Task: estimate the SOGGA11 result for NiPt₅Sb (P4/mmm).
Answer: net moment 0.00 μB/atom

Q: What does CHGNet 0.3.0 (machine-learned potential) give for an ultrathin sheet of zirconium silicon telluride (ZrSiTe) (+3% uniaxial strain along a shortest lattice vector)?
A: The energy relative to the unstrained cell is 7.643 meV/atom and the uniaxial stress, positive in tension is 3.311 N/m.

Q: What does DFT (LDA) give for NiP₂Si (P4̄m2) (+1% biaxial strain in the (001) plane)?
A: The density of states within about 0.2 eV of the Fermi level is 0.413 states/eV per atom, the mean Fermi velocity is 5.384 10⁵ m/s, the energy relative to the unstrained cell is 1.012 meV/atom and the mean in-plane stress, positive in tension is 0.869 GPa.

Q: What does DFT-PBEsol give for CsHgN₃O₆ (R3) (-3% biaxial strain in the (0001) plane)?
A: The volume is 15.1 Å³/atom.